DFT results

Q: What does DFT (r2SCAN) give for tetragonal Y4GaS3 [I4/mmm]?
A: The C11 is 204 GPa, the C12 is 26.7 GPa, the C13 is 24.8 GPa, the C33 is 197 GPa, the C44 is 40.0 GPa and the C66 is 41.6 GPa.

Q: What does r2SCAN+U shifted to the HSE06 gap give for monoclinic YVO3 [C2/c]?
A: The n(589 nm) at 29° from the a axis is 2.16, the principal refractive index at 589 nm (27° from b) is 2.23 and the RI at 589 nm (56° from the c axis) is 2.26.

Q: What does DFT (r2SCAN) give for Sn-119 Mossbauer data on orthorhombic CaPtSn2 [Cmcm]?
A: The Sn isomer shift relative to CaSnO3 or SnO2 is 2.04 mm/s, the Sn Mössbauer ΔE_Q is -1.04 mm/s, the zz component of the Sn electric-field-gradient tensor in its principal axis system is 12.0 ×10²¹ V/m² and the Sn-site field-gradient asymmetry parameter is 0.53.

Task: estimate the r2SCAN+rVV10 result for BiAs3 [Pmm2].
Answer: zz component of the Bi electric-field-gradient tensor in its principal axis system 14.6 ×10²¹ V/m², Bi-site field-gradient asymmetry parameter 0.12, Bi NQCC (absolute value) 149 MHz and max. NQR freq. (Bi) 24.8 MHz